DFT results

1. a Si dangling bond (backed by two C and one N) near the interface of nitrided SiO2 on 4H-SiC(11-20), 0.6 Å into the 4H-SiC from interface 1, total charge 0, reaction: Si• + H2 → Si-H + H: HISS (remark: one path at one site in one model; the same calculation in HSE06 missed its lab check) energy change from the isolated neutral dangling bond and gaseous H2 to the initial state 0.18 eV, relative energy of the transition state (zero: separated neutral dangling bond and H2 gas molecule) 0.73 eV, energy change from the isolated neutral dangling bond and gaseous H2 to the final state 0.66 eV, reaction energy from isolated reactants to isolated products 0.51 eV
2. three-N-backed Al dangling-bond trap near Si3N4 on polar-face Al0.25Ga0.75N, 0.7 Å into the Al0.25Ga0.75N from interface 1, the metal face, (0001), of Al0.25Ga0.75N against Si3N4, total charge 0, reaction: Al• + H2 → Al-H + H: r²SCAN+rVV10 (remark: one path at one site in one model; the H2 is bound to the site; the released atom ends up bonded, not free; not checked against measurements) energy change from the isolated neutral dangling bond and gaseous H2 to the initial state 0.41 eV, relative energy of the transition state (zero: separated neutral dangling bond and H2 gas molecule) 0.91 eV, energy change from the isolated neutral dangling bond and gaseous H2 to the final state -0.30 eV, reaction energy from isolated reactants to isolated products 1.00 eV
3. N dangling bond (backed by two Si) near the interface of Si3N4 on the polar faces of GaN, 2.4 Å into the amorphous Si3N4 from interface 2, the N face, (000-1), of GaN against Si3N4, total charge 0, reaction: N• + H2 → N-H + H: HISS (remark: one path at one site in one model; the released atom ends up bonded, not free; not checked against measurements) energy change from the isolated neutral dangling bond and gaseous H2 to the initial state 0.32 eV, relative energy of the transition state (zero: separated neutral dangling bond and H2 gas molecule) 1.36 eV, reaction energy from isolated reactants to isolated products 0.23 eV
4. Si dangling bond (backed by two Si and one O) near the interface of SiO2 on Si(001) (model 3), 0.7 Å into the Si from interface 2, total charge 0, reaction: Si• + H2 → Si-H + H: r²SCAN+rVV10 (remark: one path at one site in one model; the released atom ends up bonded, not free; the same calculation in HSE06 missed its lab check) energy change from the isolated neutral dangling bond and gaseous H2 to the initial state 0.42 eV, relative energy of the transition state (zero: separated neutral dangling bond and H2 gas molecule) 0.85 eV, energy change from the isolated neutral dangling bond and gaseous H2 to the final state 0.38 eV, reaction energy from isolated reactants to isolated products 1.27 eV
5. an N dangling bond (backed by three Ga) near the interface of SiO2 on the polar faces of Al0.25Ga0.75N, 0.9 Å into the Al0.25Ga0.75N from interface 2, the N face, (000-1), of Al0.25Ga0.75N against SiO2, total charge 0, reaction: N• + H2 → N-H + H: hybrid DFT (HSE06) (remark: one path at one site in one model; not checked against measurements) energy change from the isolated neutral dangling bond and gaseous H2 to the initial state 0.02 eV, energy change from the isolated neutral dangling bond and gaseous H2 to the final state -0.40 eV, reaction energy from isolated reactants to isolated products -0.43 eV
6. Si₂Ge≡Si• centre near the interface of SiO2 on Si0.75Ge0.25(110) pseudomorphically strained to Si, 0.8 Å into the Si0.75Ge0.25 from interface 2, total charge 0, reaction: Si• + H2 → Si-H + H: DFT (r2SCAN) (remark: one path at one site in one model; the released atom ends up bonded, not free; the same calculation in HSE06 missed its lab check) energy change from the isolated neutral dangling bond and gaseous H2 to the initial state 0.16 eV, relative energy of the transition state (zero: separated neutral dangling bond and H2 gas molecule) 1.11 eV, energy change from the isolated neutral dangling bond and gaseous H2 to the final state 0.80 eV, reaction energy from isolated reactants to isolated products 1.33 eV
7. Ge dangling bond back-bonded to three Ge atoms near the nitrided GeO2/Ge(001) interface, 0.9 Å into the Ge from interface 2, total charge 0, reaction: Ge• + H2 → Ge-H + H: RPBE (remark: one path at one site in one model; the released atom ends up bonded, not free; not checked against measurements) energy change from the isolated neutral dangling bond and gaseous H2 to the initial state 0.25 eV, relative energy of the transition state (zero: separated neutral dangling bond and H2 gas molecule) 2.12 eV, energy change from the isolated neutral dangling bond and gaseous H2 to the final state 1.25 eV, reaction energy from isolated reactants to isolated products 1.99 eV